Computed values

Compound & Space group & Case & Functional & Remark & Highest phonon wavenumber at q = 0 (without LO–TO splitting) [cm-1] \\
\hline
Sr2InSi & Amm2 & - & PBEsol & without LO-TO splitting & 238 \\
AlLaAgIn & F-43m & - & PBEsol & without LO-TO splitting & 157 \\
calcium pyrovanadate (Ca$_{2}$V$_{2}$O$_{7}$) & P$\bar{1}$ & -1.5% uniaxial strain along [010] & PBEsol & without LO-TO splitting & 935 \\
LaInF6 & Fm-3m & - & PBEsol & without LO-TO splitting & 580 \\
Sr$_{2}$CdIn$_{3}$ & Cm & - & PBEsol & without LO-TO splitting & 147 \\
ZrV$_{3}$ & Fm$\bar{3}$m & on the lattice of TiV3 & HSE06 & without LO-TO splitting & 282 \\
NbO-type tungsten mononitride & - & - & PBEsol & without LO-TO splitting & 619 \\
GePb2Te3 & P-3m1 & - & HSE06 & without LO-TO splitting & 142 \\
LuO$_{2}$ & P$\bar{1}$ & on the lattice of YO2 & r²SCAN & without LO-TO splitting & 1005 \\
SrZn$_{3}$O$_{4}$ & Pm$\bar{3}$m & - & rigid-ion Morse (force field) & without LO-TO splitting & 744 \\
ZrSe$_{2}$Br$_{2}$ & C2/m & -1.2% biaxial strain in the (001) plane & HSE06+D3 & without LO-TO splitting & 335 \\
SiGe4C & P3m1 & +1.5% uniaxial strain along [1-100] & r²SCAN & without LO-TO splitting & 645 \\
Ca$_{3}$ZnO$_{4}$ & Cmmm & -2.4% uniaxial strain along [001] & PBEsol & without LO-TO splitting & 522 \\
CsScS2 & P63/mmc & -1.5% uniaxial strain along [1-100] & HSE06 & without LO-TO splitting & 374 \\
Hf$_{2}$Ti$_{2}$O & P$\bar{3}$m1 & - & r²SCAN & without LO-TO splitting & 451 \\
CdZn$_{3}$Ge$_{2}$O$_{8}$ & R$\bar{3}$m & - & r²SCAN & without LO-TO splitting & 749 \\
CsCdSb & P63/mmc & - & PBEsol & without LO-TO splitting & 158 \\
WRu$_{2}$Zn & Fm$\bar{3}$m & at 2.5 GPa & HSE06 & without LO-TO splitting & 264 \\
BaMgAg & P4/nmm & - & PBEsol & without LO-TO splitting & 210 \\
CdSrO2 & P3121 & fixed SrZnO2 cell & r2SCAN+D4 & without LO-TO splitting & 686 \\
TaMn4Rh & F-43m & - & r²SCAN & without LO-TO splitting & 317 \\
MgIn2Se4 & I422 & - & r²SCAN & without LO-TO splitting & 253 \\
Ba$_{2}$Ag$_{5}$SbSe$_{5}$S & Cm & - & PBEsol & without LO-TO splitting & 234 \\
AlInSbBi & Pmm2 & -1.6% biaxial strain in the (010) plane & PET-OMAD-S+D3(BJ) (machine-learned potential) & without LO-TO splitting & 313 \\
WMo$_{2}$AlN$_{4}$ & P3m1 & - & PET-OMAD-S (machine-learned potential) & without LO-TO splitting & 932 \\
KAgGeCl$_{6}$ & F$\bar{4}$3m & - & PBEsol & without LO-TO splitting & 332 \\
HfTi2CuAu2Al3 & Amm2 & - & PBEsol & without LO-TO splitting & 352 \\
ordered Mg$_{0.2}$Cd$_{0.8}$Se & I$\bar{4}$ & - & r²SCAN & without LO-TO splitting & 275 \\
Mg$_{5}$CdZn$_{4}$Sn$_{2}$ & I4/mmm & +0.8% biaxial strain in the (001) plane & PBEsol & without LO-TO splitting & 239 \\
Ge$_{3}$Si$_{2}$C & P3m1 & +1% biaxial strain in the (10-10) plane, other dimensions held & PBEsol & without LO-TO splitting & 723 \\
MgZn$_{4}$S$_{3}$Te$_{2}$ & Imm2 & on the lattice of CdZn4S3Te2 & r²SCAN & without LO-TO splitting & 349 \\
H$_{4}$GeNCl$_{3}$ & R3 & - & rVV10 & doubtful: it relaxed to a cell whose proportions differ from the given one's by over 8%; without LO-TO splitting & 3279 \\